Q: What does HSE06 ΔSCF on r²SCAN geometries give for the F_O-V_Sn complex in rutile tin(IV) oxide (charge -3, atom: Sn with 5 O at 1.93 to 2.11 Å and 1 F at 2.08 Å, 2.1 Å from the defect) (remark: such values missed their lab check, which had only other elements)?
A: The E_B(Sn 3d) − E_B(Sn 3d, perfect crystal) is -0.99 eV.